With band alignment in G0W0 (on r2SCAN's bands), we obtain for the (110) surface of Mg3ZnTe4 in P-43m (against: water) an electron affinity by G0W0 of 3.49 eV, a margin for making hydrogen at pH 7 by G0W0 of 0.53 eV, a margin for making oxygen at pH 7 by G0W0 of 1.72 eV and a limiting margin for splitting neutral water by G0W0 at the most stable face of 0.53 eV.